DFT results

Compound	Space group	System	Functional	Remark	Result
reaction TiF$_4$(AsH$_3$)(g) + e⁻ → TiF$_3$(AsH$_3$)⁻(g) + F(g)	-	-	B2GP-PLYP-D3(BJ)//ωB97X-D3(BJ)	not checked against measurements	thermodynamic energy threshold E$_{thr}$ at 0 K 4.81 eV
gaseous Ge(NMe2)3	-	name: tris(dimethylamido)germanium	ωB97M-V//ωB97X-D3(BJ)	-	N 2p character of the vertically ionized orbital 41 %; Ge 4p character of the vertically ionized orbital 27 %; Ge 4s character of the vertically ionized orbital 16 %; H 1s character of the vertically ionized orbital 7 %; C 2p character of the vertically ionized orbital 4 %; r$_{rms}$ of the orbital vacated on vertical ionisation 2.1 Å
antiparallel SnSe$_2$ homobilayer with the stacking sequence AbC AcB	-	stacking listed bottom to top, anions in uppercase, symmetric dual-gate doping, electronic temperature 300 K, fixed atomic positions	r²SCAN+rVV10	not checked against measurements	fraction of free carriers localised on layer 1 from the bottom at an electron concentration of 0.3×10¹³ cm⁻² 0.38; fraction of free carriers localised on layer 2 from the bottom at an electron concentration of 0.3×10¹³ cm⁻² 0.62; fraction of free carriers localised on layer 1 from the bottom at an electron concentration of 1×10¹³ cm⁻² 0.39; fraction of free carriers localised on layer 2 from the bottom at an electron concentration of 1×10¹³ cm⁻² 0.61; fraction of free carriers localised on layer 1 from the bottom at an electron concentration of 3×10¹³ cm⁻² 0.43; fraction of free carriers localised on layer 2 from the bottom at an electron concentration of 3×10¹³ cm⁻² 0.57
gaseous AlCl2(OH)⁻	-	doublet, anion of: dichloro(hydroxo)aluminium	ωB97X-D3(BJ)	-	shortest centre–ligand Al–Cl bond distance 2.205 Å; longest Al–Cl distance from the central atom to a ligand 2.224 Å; distance between the aluminum and oxygen atoms 1.754 Å; θ_Cl-Al-Cl 108 degrees; minimum Cl-Al-O angle 106 degrees; ∠(Cl–Al–O)_max 110 degrees
gaseous Mg(allyl)	-	name: (allyl)magnesium	ωB97M-V without VV10//ωB97X-D3(BJ)	-	dipole moment μ 0.77 D
amorphous In-Ga-Zn oxide (In:Ga:Zn = 10:1:1)	-	In atom (bonded to 4 O; 3.67 Å from the defect) at an O vacancy holding one H (charge -1; as H on metal; the missing O was bonded to 4 In; nearest metals In at 1.7 Å, In at 1.9 Å, In at 2.2 Å, In at 3.1 Å and In at 3.7 Å)	r²SCAN	such values missed their lab check, which had only other elements; a learned potential made the glass; it may ionize in a larger cell; metals trap two of the electrons, and in HSE06 such forms are almost never as stable as charge +1	¹¹⁵In C_Q 107 MHz; η$_Q$ 0.87
(101)-oriented α-cristobalite SiO$_2$ with a single-silanol surface concentration of 4.9 × 10¹⁴ cm⁻²	-	Ti atom (bonded to 4 O, and to O of the surface) of intact adsorbed Ti(OEt)4, adsorption density 0.61 nm⁻²	r²SCAN ΔSCF on r²SCAN+rVV10 geometries	not checked against measurements; less sure for a transition metal in a compound	core-level Ti 2p3/2 binding-energy shift (relative to Ti bonded to 4 O in gaseous Ti(OEt)4) 0.15 eV; initial-state part of the Ti 2p3/2 shift (relative to Ti bonded to 4 O in gaseous Ti(OEt)4) 0.81 eV; final-state (screening) part of the Ti 2p3/2 shift (relative to Ti bonded to 4 O in gaseous Ti(OEt)4) -0.66 eV
cyclo[CH(SiCl$_2$)CHCHCHCH](ads) → cyclo[CH(SiCl)CHCHCHCH](ads) + Cl(ads) over Si-terminated NbSi$_2$ (10$\bar{1}$2)	-	-	harmonic transition-state theory on r²SCAN+rVV10//rev-vdW-DF2	the same calculation in rev-vdW-DF2 missed its lab check on barriers	log10 of the rate constant of the forward reaction in s⁻¹ at 200 °C 11.2; log10 of the rate constant of the forward reaction in s⁻¹ at 300 °C 11.5; log10 of the rate constant of the forward reaction in s⁻¹ at 400 °C 11.7; log10 of the reverse rate constant in s⁻¹ at 300 °C, per site at unit coverages 8.8
amorphous InGaZnO4 (cooled at 270 K/ps)	-	Zn atom (bonded to 3 O at 1.90 to 1.97 Å), defect-free, quenched sample 8	LAK on r²SCAN geometries	such values missed their lab check; a learned potential made the glass	⁶⁷Zn quadrupole coupling C_Q (eQV_zz/h) 46.9 MHz
CuAu-I ordered In$_{0.5}$Ga$_{0.5}$As	#115	migration of the lanthanum interstitial, an ordered alloy, path: the lowest for long-range travel within one plane, charge +3	PBEsol	a rival form or path lies close; not checked against measurements	migration volume (positive if pressure raises the barrier) 0.8 Å³; rate of change of the diffusion barrier with equibiaxial tensile strain in the (001) plane 8 meV/%; minimum strain derivative of the migration barrier over orientations, for tensile strain under uniaxial stress along [100] of the tetragonal cell -28 meV/%; (∂E$_m$/∂ε)_max over orientations, uniaxial stress along [100] in the tetragonal setting, tension positive 35 meV/%
gaseous CoOCl2	-	name: dichlorooxocobalt	ωB97X-D3(BJ)	-	mode 1 harmonic frequency (6 modes sorted low to high) 117 cm-1; mode 2 harmonic frequency (6 modes sorted low to high) 121 cm-1; mode 3 harmonic frequency (6 modes sorted low to high) 147 cm-1; mode 4 harmonic frequency (6 modes sorted low to high) 384 cm-1; mode 5 harmonic frequency (6 modes sorted low to high) 507 cm-1; mode 6 harmonic frequency (6 modes sorted low to high) 1002 cm-1
gas-phase reaction SiCl3(CH2CH2CH3) + cyclo[OSiH2OSiH2OSiH2] → SiCl2(CH2CH2CH3)(OSiH2OSiH2OSiH2Cl)	-	second reactant: a molecular model of a siloxane ring of three Si; surface modeled: silica	ωB97X-D3(BJ)	-	activation entropy ΔS‡ at 298 K and 1 bar for the singlet pathway from isolated reactants -194.3 J/(mol K); ΔZPVE from the separated reactants to the singlet TS 4.4 kJ mol⁻¹
Si-O bond-breaking step in wet etching of low-k SiCOH (modeled by the Si(CH$_3$)$_2$(OH)-OH cluster) by HF in water	-	with 3 extra explicit water molecules and 1 M etchant, via an associative route	PBE0-D3(BJ)/SMD//B3LYP-D4	this method missed its lab check; in ωB97M-V/SMD it lies below a neighboring minimum, so is no barrier from that side	ΔG(TS2, Si–O cleavage + 2 H transfers) vs. separated reactants at 25 °C 76.4 kJ mol⁻¹
m-ZrO$_2$($\bar{1}$11) hydroxylated with 4.5 bridging OH nm⁻²	-	reaction [C5H13O2Si]* + HfCl4 → Cl* + [C5H13O2Si]HfCl3* at a full inhibitor layer of trimethoxy(propyl)silane (bound by Si(nPr)(OMe)3 + H* → SiC5H13O2* + CH4O; 2.3 per nm²), 1.33 nm² of surface per supercell	ωB97M-V//r²SCAN+rVV10	not checked against measurements; in the adsorbed product the ligand only bridges to the surface; other bonds change too	ΔE$_{rxn}$ (separated reactants → adsorbed products) -0.41 eV
the gas-phase dissociation GeH2Br2⁺ → GeH2Br + Br⁺	-	-	ωB97M-V//ωB97X-D3(BJ)	not checked against measurements	energy change on dissociation at 0 K 4.98 eV
hydrogenated amorphous silicon carbonitride (SiCN:H) with 21% H (modelled as Si46N32C26H28)	-	reaction Si-C + H2O → Si-OH + H-C of one molecule with one Si-C bond, at one 1.92 Å bond picked as typical, with the attacked Si bonded to 1 H, 1 N and 2 C, and the leaving C to 4 Si at angles of 97°, 111° and 119° to the bond	r²SCAN+rVV10	this method missed its lab check on reaction energies; the glass is a bond-switching model; this glass's gap and easiest reactions may be those of defects	net reaction energy E$_{rxn}$ (reference: molecule in vacuum and empty glass matrix, negative values favorable) -0.66 eV
gas-phase abstraction Rh(MeCp)(chd) + H → Rh(cyclo[C(CH2)CHCHCHCH])(chd) + H2	-	chd: 1,3-cyclohexadiene	r²SCAN-D4//ωB97X-D3(BJ)	the same calculation in ωB97M-V missed its lab check on transition metals' reaction enthalpies	heat of reaction ΔH at 298 K -68.9 kJ mol⁻¹
amorphous InGaZnO_x (In/Ga/Zn molar ratio 5/1/3)	-	Zn atom (bonded to 4 O; 2.64 Å from the defect) at interstitial H (charge -1; as a hydroxyl; nearest metals Zn at 2.4 Å, In at 2.6 Å, Zn at 2.6 Å, In at 2.7 Å and Zn at 2.9 Å)	r²SCAN	not checked against measurements; a learned potential made the glass; it may ionize in a larger cell; metals trap two of the electrons, and in HSE06 such forms are almost never as stable as charge +1; includes a lasting rearrangement of the glass; without the cell's charged background, about 0.2 eV higher per unit of positive charge; with the core hole its sign may differ	initial-state zinc 1s core-electron binding energy minus its mean value in the film without defects -0.29 eV; initial-state Zn 1s core-level shift (CLS) from the same atom's binding energy in the pristine structure 0.02 eV
gas-phase dissociation InH(OMe)⁻ → In(OMe) + H⁻	-	-	ωB97M-V//ωB97X-D3(BJ)	not checked against measurements	energy change on dissociation at 0 K 1.97 eV
RuCl(CO)2 adsorbed on Al-terminated RuAl(100)	-	-	rev-vdW-DF2	this method missed its lab check	formation energy E$_f$ with respect to solid ruthenium and gaseous CH$_4$, H$_2$O, HCl and H$_2$ 0.87 eV
hydroxylated monoclinic HfO2(-111), with 2.3 terminal OH and 2.3 bridging OH per nm²	-	O atom (in CH3O3S; bonded to S, and to Hf of the surface; one of 2 alike) of reacted MeSO3H (split into CH3O3S (on Hf) and H (on O)), coverage 0.76 per nm²	r²SCAN on r²SCAN+rVV10 geometries	other products may be lower	O Bader charge (ground state) -1.36 e; Bader charge on O in the core-hole state, including the charge of the hole -0.78 e; Bader electrons gained by the adsorbate upon core-hole creation (overestimates the charge transfer) 0.17
Ti-site Mg at the (011) twin boundary in the C54 phase of TiSi$_2$	-	most stable site, one solute atom per 1.13 nm², with a the shortest axis and c the longest	r²SCAN	-	distance between the magnesium solute and its closest silicon neighbor 2.74 Å; distance between the magnesium solute and its closest titanium neighbor 3.09 Å; Bader partial charge of the Mg impurity atom 1.62 e; site volume of the Mg solute from Voronoi tessellation 16.5 Å³
SiH$_4$(ads) → SiH$_3$(ads) + H(ads) on acetylacetonate-covered Rh(111) (1.9 ligands/nm²)	-	1.57 nm² cell, acac: acetylacetonate	harmonic transition-state theory on RPBE//rev-vdW-DF2	an adsorbed state may be short-lived; the saddle is mainly another motion than the bond's breaking	log10 of the reverse rate constant in s⁻¹ at 300 °C, per site at unit coverages -3.9
lithium calcium tantalum oxide (Li$_2$Ca$_2$Ta$_3$O$_{10}$)	#139	r2SCAN lattice parameters and atomic positions	LAK	-	resistivity–mean free path product for transport along a, constant-λ approximation 29.6 ×10⁻¹⁶ Ω m²; ρ₀λ product along c (constant mean free path approximation) 1550 ×10⁻¹⁶ Ω m²; ratio λ/⟨σ⟩ of mean free path to direction-averaged conductivity (constant λ) 44.0 ×10⁻¹⁶ Ω m²